Simulation summary

With r²SCAN, we obtain for an unsupported nanowire of diameter 0.81 nm with its axis along [111], made of cubic Ir (Fm-3m) (24 atoms per unit cell, T = 300 K, transport along the wire axis) (remark: not checked against measurements; magnetic here, unlike the bulk, perhaps spuriously; functionals differ widely on its moments; another spin state competes; the k-mesh may miscount a channel) a conductance in the ballistic limit of 1.83 G₀, a conductance per unit cross-section in the ballistic limit of 0.275 ×10¹⁵ S/m², a Sharvin conductance per unit area relative to the bulk value of 0.146, an electrical conductivity normalized to the bulk value for the same constant relaxation time of 0.0224 and a ballistic conductance fraction max(G↑, G↓)/(G↑ + G↓) of 50 %.

With B2GP-PLYP-D3(BJ)//ωB97X-D3(BJ), we obtain for dissociative electron capture by ZrF(NH$_{2}$) in the gas phase giving ZrF + NH$_{2}$⁻ (remark: not checked against measurements; a ground state's spin is unsure; spin-contaminated) a thermodynamic threshold (T = 0 K) of 3.65 eV.

With scalar-relativistic MP2, we obtain for an isolated pair of neutral Ru and Sn atoms (lowest electronic state found, classical scattering by the repulsive part of the potential, by centre-of-mass energy) (remark: not checked against measurements; far from CCSD(T), as second order isn't enough) a momentum transfer cross-section σ$_{mt}$ at a collision energy of 100 eV of 5.24 Å².

Calculations on the reaction Si-O + HF → Si-F + H-O of one molecule with one Si-O bond in a-SiO$_{2}$ (normal density, bond-switching model) (3-bond average, typical sites) with PBE0-D3(BJ) on r2SCAN+rVV10 geometries (remark: the same calculation in r2SCAN+rVV10 missed its lab check on reaction energies; the glass is a bond-switching model) yield a ΔE$_{rxn}$ (vs. free molecule + empty glass, negative = favourable) of 0.22 eV.

With transition-state theory on r2SCAN-D4//PBE0-D3(BJ), we obtain for the gas-phase reaction Sr(C5Me5)2 + HF → Sr(C5Me5)F + C5Me5H (remark: not checked against measurements; the saddle lies below the separated products; the reactants first form a complex; the barrier from the reactants' complex may be much higher; at the collision or kT/h limit) a log10 of the pseudo-first-order rate coefficient (s⁻¹) at 400 °C under 100 Pa of the co-reactant of 6.9.

Calculations on NEt3 adsorbed on bare Cu(111) (adsorbed as the whole molecule, 1.14 per square nanometre) with rev-vdW-DF2 (remark: the same calculation in r2SCAN+rVV10 missed its lab check) yield an adsorption energy (negative if bound) of -0.80 eV.

With PBEsol at r2SCAN's lattice, we obtain for a pair made of a H interstitial defect and a La atom occupying a Hf lattice site in monoclinic ordered Hf$_{0.5}$Zr$_{0.5}$O$_{2}$ (Pc) (polar orthorhombic phase, Hf and Zr in alternate (001) planes, charge 0, C1 symmetry, local vibrational mode: the highest of 2, mainly a stretch of O-H) a harmonic wavenumber of 3353 cm-1.

Calculations on the gas-phase dissociative ionization e⁻ + TaCl5(NHMe2) → TaCl5⁺ + HNMe2 + 2 e⁻ with PBE0-D3(BJ)//ωB97X-D3(BJ) (remark: not checked against measurements) yield a thermodynamic threshold (T = 0 K) of 11.42 eV.

With transition-state theory on HSE06-D3(BJ)//r2SCAN+rVV10, we obtain for the reaction PH3(g) → PH2* + H* (dissociative adsorption) at neighbouring atoms of two dimers in one row (bare Ge and bare Ge) on clean Ge(001)-2×1 (2.56 nm² cell) (remark: r2SCAN+rVV10 missed its lab check on barriers) a log10(rate/s⁻¹) per free site from the gas at 1 Torr, 500 °C of 4.5, a lg(k/s⁻¹), adsorbed state → TS, at 300 °C of 6.5, a lg(k/s⁻¹), adsorbed state → TS, at 400 °C of 7.4 and a lg(k/s⁻¹), adsorbed state → TS, at 500 °C of 8.0.

Calculations on AlCl₃ adsorbed on fluorinated monoclinic HfO₂(001) with 7.6 bridging F per nm² (adsorbed without dissociation, 0.95/nm²) with ωB97M-V//r2SCAN+rVV10 (remark: not checked against measurements; one of several forms of this termination; counts from the monomer, though the vapour can be largely dimers; the surface is metastable, as it has a lower form) yield an adsorption energy (negative if bound) of -2.48 eV.

Calculations on gaseous AlF3(C2H4) (name: (ethylene)trifluoroaluminium) with ωB97X-D3(BJ) yield a Hirshfeld charge of the aluminum atom of 0.64 e, a Hirshfeld charge q(F) per atom of -0.30 e and a Hirshfeld partial charge on the coordinated ethylene of 0.27 e.

With r2SCAN+rVV10, we obtain for an inhibitor layer of imidazole (bound by imidazole → C3H3N2* + ½ H2) on bare tungsten(110) (in-plane cell area 1.48 nm²) (remark: this method missed its lab check on layers' densities and losses) a reaction energy per added molecule from 0 to 0.7 per nm² of -2.39 eV, a reaction energy per added molecule from 0.7 to 1.3 per nm² of -2.37 eV, a reaction energy per added molecule from 1.3 to 2 per nm² of -2.32 eV, a reaction energy per added molecule from 2 to 2.7 per nm² of -2.29 eV, a reaction energy per added molecule from 2.7 to 3.4 per nm² of -1.92 eV and a reaction energy per added molecule from 3.4 to 4 per nm² of -1.75 eV.

Calculations on the etch step (*Ge)(*Si)(*SiH)SiF + HF(g) + H2O(g) → (*Si)(*SiH)SiF2 + *GeH + H2O(g) (HF breaking the Si-Ge back bond, with H2O as the proton's relay; Ge in place of one of the site's Si neighbours) on (2×1)-reconstructed Si(100) carrying one H on every dimer atom (1.18 nm² slab cell) with r2SCAN+rVV10 (remark: this method missed its lab check on barriers; a higher saddle may lie on the way; the saddle covers only a later part of the step) yield an energy barrier from the adsorbed state of 1.07 eV and a transition-state energy relative to the separated reactants of 0.15 eV.

Calculations on a freestanding (112)-oriented tetragonal ZrO$_{2}$ (P42/nmc) thin film with a thickness of 8 cation layers (indexed with a = 3.6 Å, b = 3.6 Å, c = 5.2 Å, 1 × (O → 2 F) per 37 Å² surface cell on each side) with PBEsol on r2SCAN+rVV10 geometries (remark: not checked against measurements) yield a relative energy of the parent bulk polymorph, referenced to bulk monoclinic P21/c of 78.7 meV per cation.

With ωB97M-V//ωB97X-D3(BJ), we obtain for the gas-phase dissociative electron attachment e⁻ + HfCpBr2 → HfBr2 + Cp⁻ (remark: not checked against measurements; spin-contaminated) a thermodynamic threshold (T = 0 K) of 2.82 eV.

Calculations on the reaction C2H5S2* + H* → ethanedithiol at a full inhibitor layer of 1,2-ethanedithiol (bound by ethanedithiol + NH2* → C2H5S2* + NH3; 3.4 per nm²) on amorphous Si$_{3}$N$_{4}$ with surface densities of 4.3 NH$_{2}$ and 4.3 NH per nm² (in-plane cell area 1.16 nm²) with transition-state theory on HSE06-D3(BJ)//r2SCAN+rVV10 (remark: r2SCAN+rVV10 missed its lab check on layers' densities and losses; a lower path may exist; its edge-sharing tetrahedra may be unusually reactive; one patch of a glass that a learned potential made; the products lie above the transition state; the reference surface relaxed to a lower form; the slab has a lower form; with estimated vibrations) yield a log10 of the forward rate constant in s⁻¹ at 250 °C of -10.6.

Calculations on 4H-SiC (space group P6₃mc) with 1.56% of the C atoms replaced by Ge (7.6×10²⁰ cm⁻³) (periodic supercell, dopant charge state q = 0, k site next to 4 Si, undoped r2SCAN cell parameters, site point group 3m, SOC not included) with HSE06 on r2SCAN geometries (remark: not checked against measurements; another form is close in energy, and other methods may prefer it) yield an energy shift of the bottom of the conduction band on doping, with the cores of the host atoms lined up of -0.024 eV, a fraction of spectral weight preserved at the conduction band edge of 79 % and a Ge-projected weight of the conduction-band edge of 1.1 %.

With ωB97M-V/C-PCM//B3LYP-D4, we obtain for the cleavage of the Si–Si bond in the Si cluster model SiH(SiH$_{3}$)(OH)-SiH$_{3}$ by H$_{3}$PO$_{4}$ in water (3 additional explicit water molecules, 1 M etchant, direct pathway without adduct formation) (remark: this method missed its lab check) a Gibbs free energy barrier at 25 °C (largest rise from the reactants or any preceding minimum) of 112.9 kJ mol⁻¹ and a log10 of the reaction rate per bond in 1/s from the Eyring equation at 25 °C with 1 M etchant of -7.0.

With r2SCAN with semicore states, we obtain for an O atom (bonded to 1 In and 2 Ga at 1.83 to 2.14 Å) in amorphous InGaZnO4 of low density (5.24 g/cm³) (defect-free, quenched sample 4) (remark: such values missed their lab check; a learned potential made the glass) a ¹⁷O C_Q of 3.82 MHz.

With CCSD(T)//ωB97X-D3(BJ), we obtain for the gas-phase dissociative electron attachment e⁻ + Ni(CO) → Ni⁻ + CO (remark: not checked against measurements; some of this molecule's thresholds have a large triples correction) a thermodynamic threshold (T = 0 K) of 0.83 eV.

With PBE0-D3(BJ), we obtain for the gas-phase reaction CoCl2(tmeda) → CoCl2 + tmeda (tmeda: tetramethylethylenediamine) (remark: not checked against measurements) a bond dissociation enthalpy at 298 K of 211.0 kJ mol⁻¹ and an entropy of reaction at 298 K and 1 bar of 174 J/(mol K).

Calculations on an O atom (bonded to 1 In and 3 Zn; 2.67 Å from the defect) at interstitial H (charge -1; as H on metal; nearest metals Zn at 1.8 Å, In at 1.9 Å, Ga at 2.7 Å, In at 3.2 Å and Ga at 3.2 Å) in amorphous mixed oxide of indium, gallium and zinc in the atomic proportions 1:3:2 with r²SCAN (remark: such values missed their lab check; a learned potential made the glass; usually not the lowest form at this charge) yield a ¹⁷O C_Q of -2.43 MHz and an asymmetry η$_{Q}$ of the quadrupole coupling tensor of 0.19.

Calculations on the aqueous cleavage of the Si-N bond of Si(NH2)2F-NHSiH3 (a cluster model of silicon nitride) by water (helped by acetic acid) (3 additional explicit H₂O, etchant at 1 mol L⁻¹, associative reaction path) with ωB97M-V/C-PCM//B3LYP-D4 (remark: this method missed its lab check; the change with temperature is unreliable; probably overstates the barrier, as another protonated group would leave first; ωB97M-V's Si-N barriers are far below those from measured etch rates) yield a log10 of the reaction rate per bond in 1/s from the Eyring equation at 80 °C with 1 M etchant of 6.0.

Calculations on the AlH(CH$_{3}$)$_{2}$I* + TaI$_{4}$* → Ta(CH$_{3}$)I$_{4}$* + AlH(CH$_{3}$)I* step on the (110) surface of Al$_{3}$Ta with Al termination with harmonic transition-state theory on r2SCAN+rVV10//rev-vdW-DF2 (remark: the same calculation in rev-vdW-DF2 missed its lab check on barriers; a lower path, on which other bonds change too, may exist; no saddle, as the path falls straight to the products) yield a log10 of the forward rate constant in site⁻¹ s⁻¹ at 200 °C and unit coverages of -5.0, a log10 of the forward rate constant in site⁻¹ s⁻¹ at 300 °C and unit coverages of -2.3, a log10 of the forward rate constant in site⁻¹ s⁻¹ at 400 °C and unit coverages of -0.3 and a log10 of the backward rate constant in site⁻¹ s⁻¹ at 300 °C and unit coverages of 2.0.

With transition-state theory on r2SCAN+rVV10, we obtain for the reaction SiH2* → SiH* + H* (decomposition of an adsorbed fragment; the group's H moves to a surface Si atom that is bonded to its site) bridging neighbouring atoms of two dimers in one row (Si and Si) on otherwise clean 2×1-reconstructed Si(001) with one C atom at the closest like top site that shares no bond with the site (in-plane supercell area 2.36 nm²) (remark: this method missed its lab check on barriers; a state with two lone dangling bonds may have a lower, spin-polarized form) a log10(k/s⁻¹) at 400 °C of 6.3, a log10(k/s⁻¹) at 600 °C of 7.8, a log10(k/s⁻¹) at 800 °C of 8.8 and a log10(k/s⁻¹) at 1000 °C of 9.5.

Calculations on Cl substituting for Si at the coincidence interface of B20 CoSi(001) with N-terminated TiN(111) (most stable site, one solute atom per 1.15 nm², matched at 6:15 surface cells, rotated by 0°, TiN strained by 1.5% and -2.4%) with r²SCAN (remark: an idealized interface, with no sites tried inside the TiN; the host has moments that may be an artifact; the interface was relaxed in a higher electronic state) yield a nearest Co neighbour distance from the Cl solute of 2.24 angstrom, a nearest N neighbour distance from the Cl solute of 2.49 angstrom, a nearest Si neighbour distance from the Cl solute of 2.71 angstrom, a nearest Ti neighbour distance from the Cl solute of 2.94 angstrom, a Bader charge of the chlorine solute of -0.54 e and a Voronoi cell volume of the Cl solute of 12.2 Å3.

Calculations on a free-standing 0.61 nm diameter [100] nanowire of NbP (I41md) (6 atoms per repeat, as Nb3P3) with PBEsol on rescaled r2SCAN geometries (remark: not checked against measurements) yield an excess energy with respect to bulk at 0 K of 1.301 eV atom⁻¹ and an energy relative to bulk, normalised to the nominal surface area (T = 0 K) of 2.00 J m⁻².

Calculations on the reaction Mo(PhEt)* + O* → Mo* + cyclo[C(CH2CH3)(O)CHCHCHCHCH]* on Mo(321) (PhEt: ethylbenzene) with rev-vdW-DF2 (remark: this method missed its lab check; the saddle is only one stage's, and another may be higher; the barrier may be too low, as DFT didn't follow the whole path; DFT didn't follow the whole path) yield a reaction barrier referenced to the separately adsorbed reactants of 2.45 eV.

With transition-state theory on r2SCAN+rVV10, we obtain for MoCl5 adsorbed on a full inhibitor layer of acetylacetone (enol) (bound by Hacac + OH* → C5H7O2* + H2O; 3.6 per nm²), less one molecule per cell, on a-Al$_{2}$O$_{3}$ slab with 7.2 surface OH per nm² (in-plane cell area 1.11 nm²) (remark: not checked against measurements; a better pose may have been missed; one patch of a glass that a learned potential made; the adsorbed precursor has a lower state, perhaps behind a barrier; the slab has a lower form; with estimated vibrations) an Arrhenius desorption activation energy of the intact molecule at 400 °C of 0.60 eV, a log10 of the prefactor of molecular desorption in s⁻¹ at 400 °C of 16.5, a common logarithm of k$_{des}$ in s⁻¹ for the molecularly adsorbed species leaving intact at 250 °C of 10.7, a common logarithm of k$_{des}$ in s⁻¹ for the molecularly adsorbed species leaving intact at 400 °C of 12.0 and a common logarithm of k$_{des}$ in s⁻¹ for the molecularly adsorbed species leaving intact at 550 °C of 12.8.

Calculations on the aqueous cleavage of the Sn-O bond of Sn(OH)3-OSn(OH)3 (a cluster model of SnO2) by F⁻ (4 further explicit waters, etchant at 1 mol/L, a path on which the metal first binds the new group) with PBE0-D3(BJ)/SMD//B3LYP-D4 (remark: this method missed its lab check; includes the metal's uptake of water; the metal may hold too few waters; forms with a further bridge, which can be much lower, were left out) yield a complexation free energy at 25 °C (reactant complex minus separated reactants) of -72.6 kJ mol⁻¹, a Gibbs free energy of the first transition state (Sn-F bond formation and 2 H transfers) relative to the separated reactants at 25 °C of -23.4 kJ mol⁻¹, a Gibbs free energy of the first intermediate (bond intact, new non-water ligand on the metal) relative to the separated reactants at 25 °C of -55.4 kJ mol⁻¹, a Gibbs free energy of TS2 (2 H transfers) relative to the separated reactants at 25 °C of -52.7 kJ mol⁻¹, a free energy of intermediate 2, with the bond unbroken and a new non-aqua ligand on the metal centre, relative to the isolated reactants at 25 °C of -88.0 kJ mol⁻¹ and a ΔG‡ for Sn-O bond cleavage via TS3 measured from the separated reactants at 25 °C of -50.0 kJ mol⁻¹.

Calculations on slip by [001] on (110) in RhAl (Pm-3m) (under 3% tensile strain along the plane's normal, counting the work against that constant stress) with r²SCAN (remark: not checked against measurements) yield a γ$_{usf}$ with in-plane atomic positions held fixed and relaxation along the plane normal of 1244 mJ/m², a normalised shear displacement at the peak of the γ-line, out-of-plane relaxation only of 0.5 and a theoretical shear strength from the maximum slope of the γ-surface slip path, with relaxation only perpendicular to the slip plane of 13.36 GPa.

With LDA, we obtain for wurtzite AlN doped with 8.33% Lu on the cation sites ((0001) film, in-plane biaxial strain +2%, a single quasi-random Al$_{44}$Lu$_{4}$N$_{48}$ configuration, best (lowest) unconstrained path found for reversing P in 48 f.u.) (remark: not checked against measurements) a ferroelectric switching barrier of 71.6 meV per formula unit.